DFT results

- tetragonal BaPb3Al2Ta2O12 in I4mm: r²SCAN heat of formation -2.64 eV/atom
- r-BN in R3m: rVV10 heat of formation -1.32 eV/atom [measured: formation enthalpy = -247.6 kJ/mol (r-BN (rhombohedral), 298 K, derived from measured w-BN to r-BN transformation enthalpy, transformation enthalpy calorimetry)]
- orthorhombic CuF2 in Pbca: rVV10 (remark: not the ground state) heat of formation -1.64 eV/atom [measured: CuF2 (P21/c): formation enthalpy = -539 kJ/mol (298 K)]
- hexagonal ordered In0.5Ga0.5Te in P-6m2: PBE+D3(BJ) heat of formation -0.28 eV/atom
- TiF3, nanosheet: GGA-PBEsol heat of formation -3.17 eV/atom
- BiFeO3 in R3m: vdW-DF-C09 (remark: doubtful: it includes the strain energy of another functional's geometry) heat of formation -1.38 eV/atom
- orthorhombic ThCr2B6 in Immm: r²SCAN heat of formation -0.56 eV/atom
- Hf3TiN4 in Imm2: r²SCAN heat of formation -1.92 eV/atom
- hexagonal TiGeC2 in P63mc: r²SCAN (remark: doubtful: it includes the strain energy of another functional's geometry) heat of formation 0.09 eV/atom
- trigonal ordered PbGe0.5Sn0.5 in P3m1: GGA-PBE heat of formation 0.23 eV/atom
- SrScCuS3 in Cmcm: BLYP heat of formation -1.73 eV/atom
- hexagonal NbWS4 in P-6m2: r²SCAN (remark: doubtful: it includes the strain energy of another functional's geometry) heat of formation -1.05 eV/atom